First-principles data

r²SCAN gives Sr3B2S6 [C2/c, #15] a mean phonon frequency (Sr) of 108 cm-1, a mean phonon frequency (B) of 630 cm-1 and a mean phonon frequency (S) of 237 cm-1.